Task: estimate the r2SCAN with HSE06 band edges result for Ti_i in TiSn7O16 [Immm] (growth conditions giving the lowest defect formation energy).
Answer: formation energy with Fermi level in mid gap -0.10 eV

Task: estimate the DFT (r2SCAN) result for YBi3Cr4O12 [Pm].
Answer: Neel temperature 96 K, mean field temperature 136 K, Curie Weiss temperature -141 K, magnon bandwidth 26 meV, fastest magnon speed 8.9 km/s and slowest magnon speed 7.1 km/s

Task: estimate the HSE06+SOC result for electron carriers in BaThBr6 [Pmma].
Answer: highest power factor over relaxation time (300 K) 2.9 ×10¹⁰ W/(m K² s)

Q: What does DFT (r2SCAN) give for Sc2Au2Sn [P4/mbm]?
A: The quadrupole coupling size (Au) is 173 MHz and the highest NQR line (Au) is 86.6 MHz.

Q: What does r2SCAN with HSE06 band edges give for C_O in Mg3TeO6 [R-3] (Wyck. 18f, x/a = 0.03, y/b = 0.2, z/c = 0.4) (remark: further charges may be stable)?
A: The transition level below conduction band (+1/0) is 1.51 eV.

Task: estimate the r2SCAN with HSE06 band edges result for Mn_In in InPS4 [I-4] (growth conditions giving the lowest defect formation energy).
Answer: formation energy with Fermi level at valence band top (charge +2) 0.77 eV, formation energy with Fermi level at valence band top (charge +1) 0.48 eV and formation energy with Fermi level at valence band top (charge 0) 0.80 eV

Task: estimate the DFT (r2SCAN) result for Cu2Al2Te3S [C2] (remark: signs depend on the cell's orientation).
Answer: second-harmonic coefficient (d16) -5.00 pm/V

Task: estimate the DFT (r2SCAN) result for CrSb2 [P-1].
Answer: field gradient Vzz (Cr) 1.70 ×10²¹ V/m², field gradient's asymmetry (Cr) 0.86, quadrupole coupling size (Cr) 6.17 MHz and highest NQR line (Cr) 3.44 MHz

Task: estimate the DFT (r2SCAN) result for HfTi4Al [Cmmm].
Answer: electrons outside the atoms per formula unit 0.24

Q: What does DFT (r2SCAN) give for MnFeGa12 [Pm]?
A: The states at the Fermi level per eV per atom of its element (Mn 3d) is 0.93, the states at the Fermi level per eV per atom of its element (Fe 3d) is 0.98, the states at the Fermi level per eV per atom of its element (Ga 4s) is 0.055 and the states at the Fermi level per eV per atom of its element (Ga 4p) is 0.24.

Task: estimate the r2SCAN+rVV10 result for KOsP [P4/nmm].
Answer: field gradient Vzz (Os) 24.8 ×10²¹ V/m² and field gradient's asymmetry (Os) 0.00

Q: What does DFT (r2SCAN) give for Mn2Al [I4/mmm] (remark: With all its spins parallel, the crystal lies 41 meV per spin above this order in r2SCAN, which is far less than in the model. So its spins don't follow the model, and none of these values can be relied on)?
A: The Curie Weiss temperature is -2110 K.

Task: estimate the DFT (r2SCAN) result for Ti4VZn5 [Pmmm].
Answer: energy above hull 25 meV/atom, states at Fermi level 0.50 per eV per atom and unenhanced Sommerfeld coefficient 11.9 mJ/(mol K²)

Task: estimate the GW (G0W0@r2SCAN) result for DyCuS2 [Pnma] (remark: 4f levels left out).
Answer: calculated band gap 2.82 eV

Q: What does DFT (r2SCAN) give for LiHSeO3 [P212121]?
A: The rms displacement at 298 K (Se, a) is 0.119 Å, the rms displacement at 298 K (Se, b) is 0.124 Å, the rms displacement at 298 K (Se, c) is 0.117 Å, the rms displacement at 298 K (O, a) is 0.152 Å, the rms displacement at 298 K (O, b) is 0.144 Å and the rms displacement at 298 K (O, c) is 0.150 Å.

Task: estimate the r2SCAN0 result for B2 TiNi [Pm-3m].
Answer: formation energy -0.49 eV per atom
In the lab, it shows a formation enthalpy of -67.7 kJ/mol (B2, 298.15 K, calorimetry).

Q: What does DFT (r2SCAN) give for BaPdAuSn2 [P4/nmm]?
A: The field gradient Vzz (Au) is -1.82 ×10²¹ V/m², the field gradient's asymmetry (Au) is 0.00, the quadrupole coupling size (Au) is 24.0 MHz and the highest NQR line (Au) is 12.0 MHz.

Q: What does DFT (r2SCAN) give for W3Sr deposited on SiO2 (remark: a learned potential made the glass)?
A: The unrelaxed work of separation is 1.943 J/m².

Q: What does r2SCAN+SOC give for Ni2IrPt [P4/mmm]?
A: The magnetic anisotropy constant is -6.21 MJ/m³ and the magnetic anisotropy energy is -0.99 meV per magnetic atom.

Task: estimate the DFT (r2SCAN) result for Y3Sc2Ga3O12 garnet (temp. 300 K).
Answer: frequency below which heat is carried in 100 nm grains (50%) 71 cm-1 and frequency below which heat is carried in 100 nm grains (90%) 200 cm-1

Q: What does r2SCAN+SOC give for CrSnF4 [C2/c]?
A: The orbital moments (spins along [1 0 0.53], Cr) is -0.029 μB.

Q: What does DFT (r2SCAN) give for the 197Au Mössbauer effect in Cu3AuIn [Imma]?
A: The quadrupole splitting (Au) is -0.86 mm/s, the field gradient Vzz (Au) is -7.82 ×10²¹ V/m² and the field gradient's asymmetry (Au) is 0.43.

Task: estimate the r2SCAN+SOC result for V2CrNi9 [P4/mmm].
Answer: orbital moments (spins along c, Cr) 0.004 μB and orbital moments (spins along a, Cr) 0.002 μB

Q: What does DFT (r2SCAN) give for ScMn2BC [Cmcm]?
A: The Curie Weiss temperature is -257 K.